{"formula": "restructured fluorinated hexagonal-La2O3(0001) slab with F, after HF adsorption at 1.7 per nm²", "case": "1.20 nm² cell", "xc": "r²SCAN+rVV10", "remark": "a rebuilt layer, which a real surface needn't reach", "mean net atomic charge (Bader) of added H with 1 O neighbours [e]": 0.56, "average H–O distance for added H with 1 bonded O neighbours [Å]": 0.963}
{"formula": "GaN(10-10) with one F on each top Ga and one H on each top N, after 3.0 N per nm² are each replaced by 3 F", "case": "0.99 nm² cell", "xc": "r²SCAN+rVV10", "remark": "a rebuilt layer, which a real surface needn't reach", "mean net atomic charge (Bader) of added F with 2 Ga neighbours [e]": -0.75, "average F–Ga distance for added F with 2 bonded Ga neighbours [Å]": 1.956}